DFT results

Task: estimate the r²SCAN result for an O atom (bonded to 3 In; to 4 In without the defect; 2.10 Å from the defect) at an O vacancy (charge +2; the missing O was bonded to 2 In and 1 Zn; nearest metals In at 2.3 Å, In at 2.6 Å, Zn at 2.8 Å, Ga at 2.9 Å and Ga at 3.4 Å) in amorphous phase of In-Ga-Zn-O with 3:2:1 cation stoichiometry (remark: not checked against measurements; a learned potential made the glass; without the cell's charged background, about 0.2 eV higher per unit of positive charge; with the core hole its sign may differ).
Answer: initial-state O 1s binding-energy shift (relative to its element's mean in the defect-free film) 0.88 eV and initial-state O 1s binding-energy shift (relative to the same atom without the defect) 0.35 eV

Q: What does r²SCAN give for an O atom (bonded to 2 In and 1 Zn; to 3 In and 1 Zn without the defect; 2.50 Å from the defect) at interstitial H (charge +1; as a hydroxyl; nearest metals Zn at 2.3 Å, Zn at 2.6 Å, Zn at 2.7 Å, In at 2.8 Å and In at 2.8 Å) in amorphous In-Ga-Zn oxide (In:Ga:Zn = 4:2:3) (remark: not checked against measurements; a learned potential made the glass; without the cell's charged background, about 0.2 eV higher per unit of positive charge; with the core hole its sign may differ)?
A: The initial-state O 1s binding-energy shift (relative to its element's mean in the defect-free film) is 0.03 eV and the initial-state O 1s binding-energy shift (relative to the same atom without the defect) is 0.09 eV.

Q: What does r²SCAN give for an O atom (neighbours Ga at 1.84 Å (which has 4 O), Zn at 1.91 Å (4 O), In at 2.12 Å (5 O)) in amorphous phase of In-Ga-Zn-O with 1:1:2 cation stoichiometry (pristine, quenched model 3) (remark: not checked against measurements; a learned potential made the glass)?
A: The initial-state O 1s binding-energy shift (relative to its element's mean in the defect-free film) is -0.76 eV.

Task: estimate the r²SCAN result for an O atom (bonded to 4 In; 2.76 Å from the defect) at an O vacancy holding one H (charge +1; as H on metal; the missing O was bonded to 2 In, 1 Ga and 1 Zn; nearest metals Zn at 2.0 Å, In at 2.1 Å, Ga at 2.3 Å, In at 2.5 Å and Zn at 3.2 Å) in amorphous phase of In-Ga-Zn-O with 3:1:2 cation stoichiometry (remark: not checked against measurements; a learned potential made the glass; without the cell's charged background, about 0.2 eV higher per unit of positive charge; with the core hole its sign may differ).
Answer: initial-state O 1s binding-energy shift (relative to its element's mean in the defect-free film) -0.15 eV and initial-state O 1s binding-energy shift (relative to the same atom without the defect) 0.15 eV

Task: estimate the r²SCAN result for an O atom (bonded to 3 In and 1 Zn; 3.52 Å from the defect) at an O vacancy (charge +2; the missing O was bonded to 4 In; nearest metals In at 2.3 Å, In at 2.4 Å, In at 2.4 Å, In at 2.8 Å and In at 3.4 Å) in amorphous phase of In-Ga-Zn-O with 10:1:1 cation stoichiometry (remark: not checked against measurements; a learned potential made the glass; without the cell's charged background, about 0.2 eV higher per unit of positive charge; with the core hole its sign may differ).
Answer: initial-state O 1s binding-energy shift (relative to its element's mean in the defect-free film) 0.20 eV and initial-state O 1s binding-energy shift (relative to the same atom without the defect) 0.10 eV

Q: What does r²SCAN give for an O atom (neighbours Zn at 2.00 Å (which has 4 O), In at 2.08 Å (5 O), Zn at 2.10 Å (4 O), In at 2.13 Å (6 O); 3.52 Å from the defect) at interstitial H (charge -1; as H on metal; nearest metals Zn at 1.7 Å, In at 2.0 Å, In at 2.6 Å, Zn at 3.0 Å and Ga at 3.1 Å) in amorphous phase of In-Ga-Zn-O with 5:1:6 cation stoichiometry (remark: not checked against measurements; a learned potential made the glass; usually not the lowest form at this charge; without the cell's charged background, about 0.2 eV higher per unit of positive charge; with the core hole its sign may differ)?
A: The initial-state O 1s binding-energy shift (relative to its element's mean in the defect-free film) is 0.33 eV and the initial-state O 1s binding-energy shift (relative to the same atom without the defect) is 0.47 eV.

Q: What does r²SCAN give for an O atom (bonded to 2 In and 1 Ga; 2.94 Å from the defect) at interstitial H (charge -1; as a hydroxyl; nearest metals Zn at 2.7 Å, In at 2.7 Å, Ga at 3.0 Å, Ga at 3.1 Å and In at 3.2 Å) in amorphous InGaZnO4 of low density (5.24 g/cm³) (remark: not checked against measurements; a learned potential made the glass; metals trap two of the electrons, and in HSE06 such forms are almost never as stable as charge +1; includes a lasting rearrangement of the glass; without the cell's charged background, about 0.2 eV higher per unit of positive charge; with the core hole its sign may differ)?
A: The initial-state O 1s binding-energy shift (relative to its element's mean in the defect-free film) is -0.34 eV and the initial-state O 1s binding-energy shift (relative to the same atom without the defect) is -0.16 eV.

Task: estimate the r²SCAN result for an O atom (bonded to 1 In, 1 Ga and 2 Zn; 2.69 Å from the defect) at interstitial H (charge -1; as a hydroxyl; nearest metals Zn at 2.4 Å, In at 2.6 Å, In at 2.7 Å, In at 2.7 Å and In at 2.8 Å) in amorphous phase of In-Ga-Zn-O with 5:1:3 cation stoichiometry (remark: not checked against measurements; a learned potential made the glass; it may ionize in a larger cell; metals trap two of the electrons, and in HSE06 such forms are almost never as stable as charge +1; without the cell's charged background, about 0.2 eV higher per unit of positive charge; with the core hole its sign may differ).
Answer: initial-state O 1s binding-energy shift (relative to its element's mean in the defect-free film) -0.28 eV and initial-state O 1s binding-energy shift (relative to the same atom without the defect) -0.19 eV